{"compound": "Co4Fe3Ge", "space_group": "#123", "system": "at 2 GPa", "method": "PBEsol+SOC", "density of electronic states g(E) within roughly 0.2 eV on either side of the Fermi level [states/eV per atom]": 0.782, "highest spin magnetic moment among all atomic sites [μB]": 2.797, "maximum magnitude of the site-projected orbital moment [μB]": 0.073}